ωB97X-D3(BJ) predicts that gaseous GaF⁺ (doublet, cation of: gallium monofluoride) has a Hirshfeld atomic charge of Ga of 1.16 e, a Hirshfeld atomic charge of F of -0.15 e, a Hirshfeld spin on Ga of 0.82 and a Hirshfeld spin on F of 0.18.